DFT results

| Formula | Symmetry | System | Functional | Remark | Result |
|---|---|---|---|---|---|
| gaseous RuCl4 | - | name: ruthenium tetrachloride | B2GP-PLYP-D3(BJ)//ωB97X-D3(BJ) | a ground state's spin is unsure | singlet → quintet electronic energy change ΔE 0.27 eV; ΔE_elec(triplet − singlet) 0.33 eV |
| initially bare Si0.5Ge0.5(100), with buckled dimers (p(2×2)), after adsorbing 4.9 HCl per nm² | - | 1.23 nm² cell | r2SCAN+rVV10 | a rebuilt layer, which a real surface needn't reach; one random arrangement of the alloy | mean atoms-in-molecules (AIM) charge by Bader partitioning for added Cl with Si coordination number 1 -0.77 e; average Cl–Si bond length of added Cl bonded to 1 Si 2.058 Å |
| TiSi2 | Fddd | Ag_Ti, with a the shortest axis and c the longest | LAK + defect scattering theory | not checked against measurements | direction-averaged residual resistivity per atomic percent in the dilute limit 40.8 μΩ cm per at.% |
| thermal ALD of rhodium on Rh(111) with [RhCl(PF3)2]2 as the precursor and N2H4 as the co-reactant | - | doses: 10 Pa for 2 s then 100 Pa for 10 s, with 5 s purges | a mean-field microkinetic model on rev-vdW-DF2 (worse than guessing on published processes) | this model missed its lab check; self-limited growth | net Rh growth per cycle at 200 °C 0.99 atoms/nm²; net Rh growth per cycle at 300 °C 3.7 atoms/nm²; net Rh growth per cycle at 400 °C 7.1 atoms/nm² |
| sinoite (Si2N2O) | - | H_i–B_Si center, charge -1, spin 1/2, about C1 symmetry, nucleus: N with 3 Si at 1.72 Å, 2.63 Å from the atom with the most spin | PBEsol on HSE06 geometries | this charge is never the stable one | a_iso(¹⁴N) 4.43 MHz; ¹⁴N anisotropic hyperfine constant b (A∥ = a + 2b) 1.67 MHz; ¹⁴N NQCC -2.10 MHz; spin density integrated over the atom's Voronoi cell 0.029 electrons |
| interstitial Se inside the layer in free-standing monolayer 2H-MoSe2 | - | - | HSE06 | the same atoms are lower as another defect; may be a broken-symmetry spin state; such sites, shapes and spins missed their lab check | M_tot (spin only, q = 0) 0.0 μ_B; M_tot (spin only, q = -1) 1 μ_B |
| RhCl(CO)2 + AlH3 → RhH(CO)2 + AlH2Cl (gas-phase ligand exchange) | - | - | transition-state theory with Eckart tunneling on PW6B95-D3(BJ)//ωB97X-D3(BJ) | not checked against measurements; in ωB97M-V at 300 °C it's limited by collisions, so only an upper bound; overstated, as the saddle lies below the reactants; the pair may be trapped as a complex | log10 k at 100 °C (high-pressure limit, k in cm³ molecule⁻¹ s⁻¹) -9.4; log10 k at 200 °C (high-pressure limit, k in cm³ molecule⁻¹ s⁻¹) -9.3; log10 k at 300 °C (high-pressure limit, k in cm³ molecule⁻¹ s⁻¹) -9.3; log10 k at 400 °C (high-pressure limit, k in cm³ molecule⁻¹ s⁻¹) -9.2 |
| amorphous In-Ga-Zn-O (In:Ga:Zn = 4:1:1) | - | O atom (bonded to 2 In and 2 Zn; to 2 In, 1 Ga and 1 Zn without the defect; 2.80 Å from the defect) at an O vacancy holding one H (charge -1; as H on metal; the missing O was bonded to 2 In, 1 Ga and 1 Zn; nearest metals Zn at 1.8 Å, In at 1.8 Å, Zn at 2.5 Å, In at 2.7 Å and In at 3.5 Å) | r²SCAN | not checked against measurements; a learned potential made the glass; it may ionize in a larger cell; metals trap two of the electrons, and in HSE06 such forms are almost never as stable as charge +1; without the cell's charged background, about 0.2 eV higher per unit of positive charge; with the core hole its sign may differ | O 1s binding energy shift in the initial-state approximation, relative to the O mean in the pristine film -0.42 eV; initial-state O 1s core-level binding energy shift relative to the same atom in the defect-free structure -0.35 eV |
| freestanding Hf0.5Zr0.5O2 membrane with (112) faces and 8 cation layers, derived from the tetragonal P42/nmc polymorph | - | indexed on a 3.6 × 3.6 × 5.2 Å cell, Hf and Zr in alternate planes, with 3 NH3 taken up on each face per 37 Å² cell | r2SCAN on r2SCAN+rVV10 geometries | not checked against measurements | E(parent bulk) − E(monoclinic P21/c bulk) 114.1 meV per cation |
| the fourth transition state in the aqueous cleavage of the Si-N bond of Si(NH2)2F-NHSiH3 (a cluster model of silicon nitride) by HF2⁻ | - | 1 further explicit water, etchant at 1 mol/L, associative path; at this point: H transfer | B3LYP-D4/C-PCM | - | Si-N bond distance (bond to the leaving group) 1.918 Å; magnitude of the imaginary frequency ν‡ 876 cm^-1 |
| La-doped HfO2/SiO2 on Si(001) | - | model's 29 O atoms bonded to three Hf in the amorphous HfO2 in a stack | PBEsol on HSE06 geometries | atoms' shifts narrowly missed their lab check; one small model of the interface; includes this model's interface dipole | average initial-state O 1s core-level shift relative to the mean binding energy inside the amorphous SiO2 on the top surface of the channel -0.66 eV; minimum O 1s core-level binding-energy shift (initial-state approximation, referenced to the mean inside the amorphous SiO2 layer on the upper face of the channel) -1.09 eV; max. initial-state O 1s BE shift vs. the mean line inside a-SiO2 on the channel's top face -0.12 eV |
| amorphous InGaZnO4 of low density (5.53 g/cm³) | - | O atom (bonded to 2 In and 1 Zn; 3.87 Å from the defect) at an O vacancy (charge 0; the missing O was bonded to 3 In; nearest metals In at 1.8 Å, In at 2.3 Å, In at 2.3 Å, Ga at 3.6 Å and Zn at 3.6 Å) | r²SCAN | not checked against measurements; a learned potential made the glass; with the core hole its sign may differ | O 1s binding energy shift in the initial-state approximation, relative to the O mean in the pristine film -0.75 eV; initial-state O 1s core-level binding energy shift relative to the same atom in the defect-free structure -0.34 eV |
| the gas-phase ion-pair formation e⁻ + ZnMe(CF3) → ZnMe⁺ + CF3⁻ + e⁻ | - | - | CCSD(T)//ωB97X-D3(BJ) | not checked against measurements | thermochemical threshold at 0 K 8.83 eV |
| amorphous In-Ga-Zn oxide (In:Ga:Zn = 2:1:1) | - | Ga atom (bonded to 4 O; 2.61 Å from the defect) at an O vacancy holding one H (charge -1; as H on metal; the missing O was bonded to 2 Ga and 1 Zn; nearest metals Ga at 1.7 Å, Ga at 1.9 Å, Zn at 2.4 Å, Ga at 2.6 Å and Ga at 3.7 Å) | HSE06 on r2SCAN geometries | such values missed their lab check; a learned potential made the glass; the structure isn't a minimum in HSE06; metals trap two of the electrons, and in HSE06 such forms are almost never as stable as charge +1 | ⁷¹Ga quadrupolar coupling constant C_Q -17.6 MHz |
| interstitial H in a stack of amorphous Al2O3 between Pt(111) electrodes | - | 8.7 Å from the electrode's outer plane at interface 1, in the amorphous Al2O3, 9.9×10¹³ per cm² | r²SCAN | one site in one model; includes a wider rearrangement of the stack; a lone defect's would differ; only one void was searched; not checked against measurements | E^f at E_F of the metal electrode, vs. H2 molecules 0.32 eV |
| normal spinel Al2MgO4 | - | In_Mg | r2SCAN with HSE06 band edges | such peaks were too low in GaN; this method missed its lab check on levels | peak photon energy emitted if hole capture by the 0 charge state is radiative 4.79 eV |